Within PBEsol, Ru₄CSi₃ [R3] is found to have an atomic volume of 12.3 Å^3/atom.

Within HSEsol, ScAlN₂ (scandium aluminum nitride) [C2/m] is found to have a calculated energy band gap of 1.54 eV.

Within vdW-DF, TaV₂MoCN₃ [P3m1] is found to have a calculated energy band gap of 0.00 eV.

MnFeCo3Ni3 [P4mm] was studied in MEAM (force field), where its bulk modulus equals 190 GPa.

Sn₂Ge₅Se₇ [C2/m] (uniaxial [001] strain of -2%) was studied in PBEsol, where its strain-induced change in total energy equals 1.744 meV per atom and its uniaxial stress σ (positive in tension) equals -1.154 GPa.

TiInO3 [R3c] was studied in LDA (remark: doubtful: it includes the strain energy of another functional's geometry), where its ΔHf equals -2.54 eV atom⁻¹.

LaBiGa₂O₆ (lanthanum bismuth gallium oxide) [R3] was studied in BLYP, where its electron band mass equals 0.75 m₀.

Au3Cu3Sn2 [P-6m2] (-1% biaxial strain in the (0001) plane) was studied in r2SCAN, where its lattice parameter a equals 6.062 Å, its lattice parameter c equals 4.235 Å, its volumetric mass density equals 12.55 g/cc, its average nearest-neighbor distance equals 2.734 Å, its shortest center-to-vertex distance in the Cu coordination polyhedron equals 2.720 Å and its longest Cu bond length in the first coordination shell equals 3.054 Å.